Calculated properties

- amorphous phase of In-Ga-Zn-O with 3:2:1 cation stoichiometry, O atom (bonded to 3 In; 2.54 Å from the defect) at an O vacancy holding two H (charge 0; as two H on metals; the missing O was bonded to 1 In, 1 Ga and 1 Zn; nearest metals Ga at 1.8 Å, Zn at 1.9 Å, In at 2.2 Å, Ga at 3.2 Å and Ga at 3.5 Å): LAK on r2SCAN geometries (remark: such values missed their lab check; a learned potential made the glass) quadrupole coupling C_Q of ¹⁷O 5.32 MHz
- amorphous phase of In-Ga-Zn-O with 1:1:2 cation stoichiometry, O atom (bonded to 1 Ga and 3 Zn; 3.01 Å from the defect) at an O vacancy holding two H (charge +2; as one H on metal and a hydroxyl; the missing O was bonded to 1 In, 1 Ga and 2 Zn; nearest metals Zn at 2.0 Å, Zn at 2.0 Å, In at 2.2 Å, Ga at 2.4 Å and Zn at 3.4 Å): LAK on r2SCAN geometries (remark: such values missed their lab check; a learned potential made the glass) quadrupole coupling C_Q of ¹⁷O 3.28 MHz
- a-GaZnO (Ga:Zn = 1:5), O atom (bonded to 4 Zn; 3.66 Å from the defect) at interstitial H (charge -1; as a hydroxyl; nearest metals Zn at 2.2 Å, Zn at 2.3 Å, Zn at 2.3 Å, Zn at 2.4 Å and Zn at 2.5 Å): LAK on r2SCAN geometries (remark: such values missed their lab check; a learned potential made the glass; it may ionize in a larger cell; metals trap two of the electrons, and in HSE06 such forms are almost never as stable as charge +1) quadrupole coupling C_Q of ¹⁷O 2.00 MHz
- a-InGaO (In:Ga = 1:2), O atom (of a hydroxyl; neighbours Ga at 1.83 Å (which has 4 O), In at 2.19 Å (6 O); H at 0.974 Å; 0.97 Å from the defect) at interstitial H (charge -1; as a hydroxyl; nearest metals Ga at 2.5 Å, In at 2.7 Å, Ga at 2.8 Å, Ga at 3.0 Å and In at 3.1 Å): DFT (r2SCAN) (remark: such values missed their lab check; a learned potential made the glass; metals trap two of the electrons, and in HSE06 such forms are almost never as stable as charge +1; the sign means little, as η is near 1) quadrupole coupling C_Q of ¹⁷O -6.72 MHz, field-gradient asymmetry η 0.92
- a-InGaZnO4 at a low density of 4.75 g/cm³, O atom (bonded to 1 In, 1 Ga and 1 Zn; 3.16 Å from the defect) at an O vacancy holding two H (charge 0; as two H on metals; the missing O was bonded to 2 In, 1 Ga and 1 Zn; nearest metals In at 2.0 Å, Ga at 2.3 Å, Zn at 2.6 Å, In at 2.6 Å and Zn at 3.5 Å): LAK on r2SCAN geometries (remark: such values missed their lab check; a learned potential made the glass; includes a lasting rearrangement of the glass) quadrupole coupling C_Q of ¹⁷O 5.83 MHz
- amorphous phase of In-Ga-Zn-O with 1:4:1 cation stoichiometry, O atom (bonded to 2 In and 1 Ga; to 2 In and 2 Ga without the defect; 2.94 Å from the defect) at an O vacancy holding one H (charge +1; as H on metal; the missing O was bonded to 1 In, 2 Ga and 1 Zn; nearest metals Ga at 1.8 Å, In at 2.3 Å, Ga at 2.8 Å, Zn at 2.9 Å and Zn at 3.2 Å): LAK on r2SCAN geometries (remark: such values missed their lab check; a learned potential made the glass) quadrupole coupling C_Q of ¹⁷O -3.19 MHz
- a-GaZnO (Ga:Zn = 1:2), O atom (bonded to 3 Ga; 3.24 Å from the defect) at interstitial H (charge -1; as a hydroxyl; nearest metals Ga at 2.3 Å, Ga at 2.5 Å, Ga at 2.5 Å, Zn at 3.0 Å and Zn at 3.5 Å): LAK on r2SCAN geometries (remark: such values missed their lab check; a learned potential made the glass; metals trap two of the electrons, and in HSE06 such forms are almost never as stable as charge +1) quadrupole coupling C_Q of ¹⁷O 5.65 MHz
- a-InGaO (In:Ga = 1:5), O atom (bonded to 1 In and 3 Ga at 1.86 to 2.60 Å), quenched sample no. 3, free of defects: DFT (r2SCAN) (remark: such values missed their lab check; a learned potential made the glass; the sign means little, as η is near 1) quadrupole coupling C_Q of ¹⁷O 3.42 MHz, field-gradient asymmetry η 0.91
- amorphous Ga-Zn oxide (Ga:Zn = 5:1), O atom (bonded to 3 Ga at 1.91 to 2.09 Å), defect-free, quenched sample 8: HSE06 on r2SCAN geometries (remark: such values missed their lab check; a learned potential made the glass) quadrupole coupling C_Q of ¹⁷O 2.63 MHz
- amorphous phase of In-Ga-Zn-O with 5:1:3 cation stoichiometry, O atom (bonded to 1 Ga and 3 Zn; 2.57 Å from the defect) at interstitial H (charge -1; as H on metal; nearest metals Zn at 1.7 Å, In at 1.9 Å, Zn at 2.5 Å, Ga at 2.9 Å and In at 3.2 Å): DFT (r2SCAN) (remark: such values missed their lab check; a learned potential made the glass; usually not the lowest form at this charge) quadrupole coupling C_Q of ¹⁷O 2.34 MHz, field-gradient asymmetry η 0.58
- amorphous phase of In-Ga-Zn-O with 4:1:1 cation stoichiometry, O atom (bonded to 4 In at 2.19 to 2.28 Å), quenched sample no. 5, free of defects: HSE06 on r2SCAN geometries (remark: such values missed their lab check; a learned potential made the glass; the sign means little, as η is near 1) quadrupole coupling C_Q of ¹⁷O 2.26 MHz
- amorphous phase of In-Ga-Zn-O with 1:1:4 cation stoichiometry, O atom (bonded to 2 In, 1 Ga and 1 Zn; 3.96 Å from the defect) at an O vacancy holding one H (charge -1; as H on metal; the missing O was bonded to 1 In and 2 Zn; nearest metals Zn at 1.6 Å, Zn at 1.8 Å, In at 1.8 Å, In at 2.8 Å and Zn at 2.8 Å): DFT (r2SCAN) (remark: such values missed their lab check; a learned potential made the glass; metals trap two of the electrons, and in HSE06 such forms are almost never as stable as charge +1) quadrupole coupling C_Q of ¹⁷O -2.33 MHz, field-gradient asymmetry η 0.67